First-principles data

When Gd2 Mo2 O7 in I4₁/a, no. 88 is calculated with r2SCAN+U, the a-axis CTE at 300 K is 8.3 ppm/°C, the axial thermal expansivity (1/b)(db/dT) at 300 K is 8.3 ppm/°C and the axial thermal expansivity αc at 300 K is 10.9 ppm/°C.

When electrons in CaBi2O4 in C2/c is calculated with r2SCAN with spin–orbit coupling, the S (900 K, doping 1e+18 cm⁻³) is -698 uV/K, the S (900 K, doping 1e+19 cm⁻³) is -499 uV/K, the S (900 K, doping 1e+20 cm⁻³) is -302 uV/K and the S (900 K, doping 1e+21 cm⁻³) is -105 uV/K.

We ran DFT (r2SCAN) on defect chalcopyrite HgAl2Se4 in I-4 and found that its calculated min. direct gap is 1.94 eV and its calculated Eg^SOC is 1.82 eV.

When Co1 F4 Rb2 in I4/mmm, no. 139 (300 K) is calculated with r2SCAN+U, the phonon thermal conductivity along the a axis is 2.7 W/m-K, the κL,b is 2.7 W/m-K and the c-axis phonon thermal conductivity kph is 1.7 W/m-K.

When free carriers (electrons) in P1 Sb1 Sn1 Zn1 in Cc, no. 9 is calculated with HSE06 with spin–orbit coupling, the maximum S²σ/τ at 300 K is 16 ×10¹⁰ W/(m K² s), the maximum S²σ/τ at 600 K is 53 ×10¹⁰ W/(m K² s) and the maximum S²σ/τ at 900 K is 96 ×10¹⁰ W/(m K² s).

We ran HSE06 with spin–orbit coupling on free carriers (electrons) in Ga3 Ge2 Nb1 O14 Sr3 in P321, no. 150 and found that its peak relaxation-time-normalized power factor at 300 K with S at least 100 μV K⁻¹ in absolute value is 5.5 ×10¹⁰ W/(m K² s).

We ran DFT (r2SCAN) on As1 P1 Rh1 in P2₁/c, no. 14 (300 K) and found that its frequency ω at which the normalized cumulative κL of 100 nm grains reaches 50% is 117 1/cm and its frequency ω at which the normalized cumulative κL of 100 nm grains reaches 90% is 190 1/cm.

We ran DFT (r2SCAN) on TaFeRuGa in F-43m and found that its εs is 55.3.